{"formula": "Ni3In2Ge", "sg": "P6/mmm", "case": "biaxial ε_∥ = -1.6%, (11-20) plane", "xc": "PET-MAD-S 1.6 (machine-learned potential)", "remark": "without LO-TO splitting", "highest optical phonon frequency at Γ [1/cm]": 302}